First-principles data

| Formula | System | Method | Remark | Result |
|---|---|---|---|---|
| amorphous Ga-Zn oxide (Ga:Zn = 1:1) | O atom (bonded to 3 Ga; 3.64 Å from the defect) at interstitial H (charge -1; as H on metal; nearest metals Zn at 1.6 Å, Zn at 2.0 Å, Zn at 3.2 Å, Ga at 3.2 Å and Zn at 3.5 Å) | LAK on r2SCAN geometries | such values missed their lab check; a learned potential made the glass; usually not the lowest form at this charge | quadrupole coupling C_Q of ¹⁷O 5.29 MHz |
| amorphous oxide of Ga and Zn in the atomic ratio 5:1 | O atom (bonded to 2 Ga; to 2 Ga and 1 Zn without the defect; 1.68 Å from the defect) at interstitial H (charge -1; as a hydroxyl; nearest metals Zn at 2.2 Å, Ga at 2.6 Å, Ga at 2.7 Å, Ga at 2.8 Å and Ga at 2.9 Å) | r2SCAN | such values missed their lab check; a learned potential made the glass; metals trap two of the electrons; includes a lasting rearrangement of the glass | quadrupole coupling C_Q of ¹⁷O -4.42 MHz; field-gradient asymmetry η 0.73 |
| amorphous multicomponent oxide with In, Ga and Zn cations in a mole ratio of 3:1:1 | O atom (of a hydroxyl; neighbours Zn at 1.96 Å (which has 4 O), Zn at 2.06 Å (4 O), In at 2.22 Å (6 O); H at 0.984 Å; 0.98 Å from the defect) at interstitial H (charge +1; as a hydroxyl; nearest metals Zn at 2.4 Å, Zn at 2.4 Å, In at 2.7 Å, In at 2.9 Å and Ga at 3.0 Å) | HSE06 on r2SCAN geometries | such values missed their lab check; a learned potential made the glass | quadrupole coupling C_Q of ¹⁷O -4.91 MHz; field-gradient asymmetry η 0.41 |
| amorphous In-Ga oxide (In:Ga = 2:1) | O atom (bonded to 2 In and 1 Ga; to 1 In and 2 Ga without the defect; 2.35 Å from the defect) at an O vacancy (charge +2; the missing O was bonded to 3 In and 1 Ga; nearest metals Ga at 1.8 Å, In at 2.1 Å, In at 2.1 Å, In at 2.6 Å and Ga at 3.8 Å) | HSE06 on r2SCAN geometries | such values missed their lab check; a learned potential made the glass; includes a lasting rearrangement of the glass | quadrupole coupling C_Q of ¹⁷O 3.72 MHz |
| amorphous multicomponent oxide with In, Ga and Zn cations in a mole ratio of 2:1:3 | O atom (bonded to 1 In, 1 Ga and 1 Zn; 3.43 Å from the defect) at interstitial H (charge +1; as a hydroxyl; nearest metals In at 2.5 Å, In at 2.7 Å, In at 2.8 Å, Zn at 2.9 Å and Zn at 3.1 Å) | r2SCAN | such values missed their lab check; a learned potential made the glass | quadrupole coupling C_Q of ¹⁷O 4.55 MHz; field-gradient asymmetry η 0.80 |
| amorphous oxide of Ga and Zn in the atomic ratio 1:5 | O atom (bonded to 4 Zn at 1.97 to 1.98 Å), defect-free, quenched sample 7 | HSE06 on r2SCAN geometries | such values missed their lab check; a learned potential made the glass | quadrupole coupling C_Q of ¹⁷O -1.83 MHz |
| amorphous oxide of In and Zn in the atomic ratio 5:1 | O atom (bonded to 4 In; 3.57 Å from the defect) at an O vacancy (charge 0; the missing O was bonded to 3 In and 1 Zn; nearest metals In at 2.1 Å, Zn at 2.1 Å, In at 2.1 Å, In at 2.4 Å and In at 3.8 Å) | HSE06 on r2SCAN geometries | such values missed their lab check; a learned potential made the glass; it may ionize in a larger cell; the sign means little, as η is near 1 | quadrupole coupling C_Q of ¹⁷O -1.06 MHz |
| amorphous oxide of In and Zn in the atomic ratio 2:1 | O atom (bonded to 3 In; 3.03 Å from the defect) at an O vacancy (charge +2; the missing O was bonded to 2 In and 1 Zn; nearest metals In at 2.1 Å, Zn at 2.4 Å, In at 3.0 Å, Zn at 3.0 Å and In at 3.2 Å) | HSE06 on r2SCAN geometries | such values missed their lab check; a learned potential made the glass; includes a lasting rearrangement of the glass | quadrupole coupling C_Q of ¹⁷O 4.82 MHz |
| amorphous multicomponent oxide with In, Ga and Zn cations in a mole ratio of 1:3:6 | O atom (bonded to 2 Ga and 1 Zn; 3.16 Å from the defect) at an O vacancy (charge 0; the missing O was bonded to 2 Ga and 1 Zn; nearest metals Ga at 1.0 Å, Ga at 2.0 Å, Zn at 2.4 Å, Zn at 3.1 Å and Zn at 3.6 Å) | HSE06 on r2SCAN geometries | such values missed their lab check; a learned potential made the glass | quadrupole coupling C_Q of ¹⁷O 5.33 MHz |
| amorphous multicomponent oxide with In, Ga and Zn cations in a mole ratio of 2:3:1 | O atom (bonded to 1 In and 2 Ga; 2.52 Å from the defect) at interstitial H (charge +1; as a hydroxyl; nearest metals Ga at 2.6 Å, Ga at 2.6 Å, In at 2.7 Å, Zn at 2.8 Å and Ga at 2.8 Å) | LAK on r2SCAN geometries | such values missed their lab check; a learned potential made the glass; includes a lasting rearrangement of the glass | quadrupole coupling C_Q of ¹⁷O 3.44 MHz |
| amorphous multicomponent oxide with In, Ga and Zn cations in a mole ratio of 4:1:1 | O atom (bonded to 3 In and 1 Zn; 2.83 Å from the defect) at interstitial H (charge -1; as a hydroxyl; nearest metals In at 2.5 Å, In at 2.5 Å, Zn at 2.5 Å, In at 2.8 Å and In at 3.0 Å) | r2SCAN | such values missed their lab check; a learned potential made the glass; metals trap two of the electrons, and in HSE06 such forms are almost never as stable as charge +1; includes a lasting rearrangement of the glass | quadrupole coupling C_Q of ¹⁷O 3.50 MHz; field-gradient asymmetry η 0.42 |
| amorphous In-Ga-Zn oxide (In:Ga:Zn = 2:1:2) | O atom (bonded to 3 In and 1 Zn; 3.26 Å from the defect) at an O vacancy holding one H (charge +1; as H on metal; the missing O was bonded to 1 Ga and 3 Zn; nearest metals Zn at 2.0 Å, Zn at 2.2 Å, Ga at 2.3 Å, Zn at 2.7 Å and Zn at 3.3 Å) | HSE06 on r2SCAN geometries | such values missed their lab check; a learned potential made the glass | quadrupole coupling C_Q of ¹⁷O -2.24 MHz |
| Ga2O3 with an amorphous structure | O atom (bonded to 3 Ga; 2.99 Å from the defect) at an O vacancy holding one H (charge -1; as H on metal; the missing O was bonded to 3 Ga; nearest metals Ga at 1.5 Å, Ga at 1.7 Å, Ga at 2.0 Å, Ga at 3.1 Å and Ga at 3.3 Å) | r2SCAN | such values missed their lab check; a learned potential made the glass; metals trap two of the electrons | quadrupole coupling C_Q of ¹⁷O 5.26 MHz; field-gradient asymmetry η 0.05 |
| melt-quenched amorphous InGaZnO4 (quench rate 3 K/ps) | O atom (bonded to 1 In, 1 Ga and 2 Zn; to 1 In and 2 Zn without the defect; 3.61 Å from the defect) at interstitial H (charge +1; as a hydroxyl; nearest metals Ga at 2.3 Å, Ga at 2.6 Å, In at 2.8 Å, Zn at 2.9 Å and In at 3.0 Å) | HSE06 on r2SCAN geometries | such values missed their lab check; a learned potential made the glass; includes a lasting rearrangement of the glass | quadrupole coupling C_Q of ¹⁷O 2.30 MHz |
| amorphous oxide of In and Zn in the atomic ratio 1:2 | O atom (bonded to 3 In and 1 Zn at 2.12 to 2.28 Å), defect-free, quenched sample 6 | r2SCAN | such values missed their lab check; a learned potential made the glass | quadrupole coupling C_Q of ¹⁷O -2.79 MHz; field-gradient asymmetry η 0.79 |
| amorphous oxide of In and Zn in the atomic ratio 1:5 | O atom (bonded to 4 Zn; 2.76 Å from the defect) at an O vacancy with one H 3.5 Å away (charge -1; as H on metal; the missing O was bonded to 1 In and 3 Zn; the metals nearest to the vacant site are In at 1.6 Å, Zn at 1.9 Å, Zn at 2.6 Å, Zn at 2.6 Å and Zn at 3.0 Å) | LAK on r2SCAN geometries | such values missed their lab check; a learned potential made the glass; metals trap two of the electrons, and in HSE06 such forms are almost never as stable as charge +1; includes a lasting rearrangement of the glass | quadrupole coupling C_Q of ¹⁷O 1.75 MHz |
| amorphous oxide of In and Ga in the atomic ratio 3:1 | O atom (bonded to 4 In at 2.05 to 2.51 Å), defect-free, quenched sample 7 | r2SCAN | such values missed their lab check; a learned potential made the glass | quadrupole coupling C_Q of ¹⁷O -1.64 MHz; field-gradient asymmetry η 0.83 |
| amorphous multicomponent oxide with In, Ga and Zn cations in a mole ratio of 1:4:1 | O atom (bonded to 1 Ga and 2 Zn; 2.08 Å from the defect) at an O vacancy (charge 0; the missing O was bonded to 3 Ga; nearest metals Ga at 2.2 Å, Ga at 2.3 Å, Ga at 2.3 Å, Zn at 2.8 Å and Ga at 3.1 Å) | LAK on r2SCAN geometries | such values missed their lab check; a learned potential made the glass; includes a lasting rearrangement of the glass | quadrupole coupling C_Q of ¹⁷O 5.01 MHz |
| amorphous In-Ga oxide (In:Ga = 1:1) | O atom (bonded to 1 In and 2 Ga; 2.78 Å from the defect) at interstitial H (charge -1; as a hydroxyl; nearest metals Ga at 2.3 Å, Ga at 2.6 Å, In at 2.6 Å, Ga at 2.6 Å and In at 2.7 Å) | r2SCAN | such values missed their lab check; a learned potential made the glass; metals trap two of the electrons, and in HSE06 such forms are almost never as stable as charge +1; includes a lasting rearrangement of the glass | quadrupole coupling C_Q of ¹⁷O 6.09 MHz; field-gradient asymmetry η 0.36 |
| amorphous Ga-Zn oxide (Ga:Zn = 2:1) | O atom (bonded to 2 Ga and 2 Zn at 1.88 to 2.26 Å), defect-free, quenched sample 4 | r2SCAN | such values missed their lab check; a learned potential made the glass | quadrupole coupling C_Q of ¹⁷O 1.93 MHz; field-gradient asymmetry η 0.16 |
| amorphous In-Ga-Zn oxide (In:Ga:Zn = 1:1:2) | O atom (bonded to 1 In and 2 Zn; 2.82 Å from the defect) at an O vacancy with one H 3.1 Å away (charge -1; as H on metal; the missing O was bonded to 1 In, 1 Ga and 2 Zn; the metals nearest to the vacant site are In at 1.7 Å, In at 2.1 Å, Zn at 2.2 Å, Ga at 2.7 Å and Zn at 3.2 Å) | LAK on r2SCAN geometries | such values missed their lab check; a learned potential made the glass; metals trap two of the electrons, and in HSE06 such forms are almost never as stable as charge +1; includes a lasting rearrangement of the glass | quadrupole coupling C_Q of ¹⁷O 3.84 MHz |
| amorphous oxide of In and Ga in the atomic ratio 1:5 | O atom (bonded to 3 Ga; 3.24 Å from the defect) at interstitial H (charge -1; as a hydroxyl; nearest metals Ga at 2.6 Å, Ga at 2.6 Å, Ga at 2.8 Å, Ga at 2.8 Å and In at 3.0 Å) | LAK on r2SCAN geometries | such values missed their lab check; a learned potential made the glass; the structure isn't a minimum in HSE06; metals trap two of the electrons, and in HSE06 such forms are almost never as stable as charge +1; includes a lasting rearrangement of the glass; the sign means little, as η is near 1 | quadrupole coupling C_Q of ¹⁷O 3.72 MHz |
| amorphous oxide of In and Ga in the atomic ratio 1:2 | O atom (bonded to 1 In and 2 Ga; 3.50 Å from the defect) at an O vacancy (charge +2; the missing O was bonded to 1 In and 2 Ga; nearest metals In at 2.4 Å, Ga at 2.5 Å, Ga at 2.6 Å, Ga at 2.8 Å and Ga at 3.2 Å) | HSE06 on r2SCAN geometries | such values missed their lab check; a learned potential made the glass; includes a lasting rearrangement of the glass | quadrupole coupling C_Q of ¹⁷O 5.03 MHz |
| amorphous multicomponent oxide with In, Ga and Zn cations in a mole ratio of 5:1:6 | O atom (bonded to 2 In and 3 Zn; 2.71 Å from the defect) at an O vacancy holding one H (charge +1; as H on metal; the missing O was bonded to 1 In and 2 Zn; nearest metals Zn at 1.9 Å, Zn at 2.0 Å, In at 2.3 Å, Zn at 2.8 Å and Zn at 3.1 Å) | LAK on r2SCAN geometries | such values missed their lab check; a learned potential made the glass; includes a lasting rearrangement of the glass | quadrupole coupling C_Q of ¹⁷O 1.68 MHz |
| amorphous In-Ga-Zn oxide (In:Ga:Zn = 10:1:1) | O atom (bonded to 3 In and 1 Zn; 2.99 Å from the defect) at an O vacancy with one H 2.7 Å away (charge -1; as H on metal; the missing O was bonded to 3 In; the metals nearest to the vacant site are Ga at 1.6 Å, In at 2.1 Å, In at 2.1 Å, In at 2.2 Å and In at 3.9 Å) | LAK on r2SCAN geometries | such values missed their lab check; a learned potential made the glass; it may ionize in a larger cell; metals trap two of the electrons, and in HSE06 such forms are almost never as stable as charge +1 | quadrupole coupling C_Q of ¹⁷O -1.86 MHz |
| amorphous multicomponent oxide with In, Ga and Zn cations in a mole ratio of 1:3:2 | O atom (bonded to 2 Ga and 1 Zn; 2.96 Å from the defect) at an O vacancy holding one H (charge +1; as H on metal; the missing O was bonded to 3 Ga; nearest metals Ga at 1.8 Å, Ga at 1.8 Å, Ga at 3.3 Å, Ga at 3.4 Å and Ga at 3.4 Å) | LAK on r2SCAN geometries | such values missed their lab check; a learned potential made the glass | quadrupole coupling C_Q of ¹⁷O 5.36 MHz |
| amorphous In-Zn oxide (In:Zn = 1:1) | O atom (bonded to 2 In and 2 Zn; 3.81 Å from the defect) (the higher in coupling of 2 such) at interstitial H (charge -1; as a hydroxyl; nearest metals In at 2.6 Å, In at 2.7 Å, In at 3.2 Å, In at 3.2 Å and In at 3.4 Å) | r2SCAN | such values missed their lab check; a learned potential made the glass; it may ionize in a larger cell; metals trap two of the electrons, and in HSE06 such forms are almost never as stable as charge +1 | quadrupole coupling C_Q of ¹⁷O 3.02 MHz; field-gradient asymmetry η 0.73 |
| amorphous Ga-Zn oxide (Ga:Zn = 1:2) | O atom (bonded to 1 Ga and 3 Zn at 1.85 to 2.20 Å), defect-free, quenched sample 6 | HSE06 on r2SCAN geometries | such values missed their lab check; a learned potential made the glass | quadrupole coupling C_Q of ¹⁷O -2.97 MHz |
| amorphous multicomponent oxide with In, Ga and Zn cations in a mole ratio of 1:2:1 | O atom (bonded to 2 Ga and 1 Zn; 2.97 Å from the defect) at interstitial H (charge -1; as H on metal; nearest metals In at 1.7 Å, Ga at 1.8 Å, Ga at 2.5 Å, Zn at 3.1 Å and Ga at 3.4 Å) | LAK on r2SCAN geometries | such values missed their lab check; a learned potential made the glass; usually not the lowest form at this charge; includes a lasting rearrangement of the glass | quadrupole coupling C_Q of ¹⁷O 6.22 MHz |